Computed values

With r2SCAN+rVV10, we obtain for KAgScCl5 (potassium silver scandium chloride) (C2/c) a mean Bader charge (K) of 0.88 e, a mean Bader charge (Ag) of 0.61 e, a mean Bader charge (Sc) of 2.02 e and a mean Bader charge (Cl) of -0.70 e.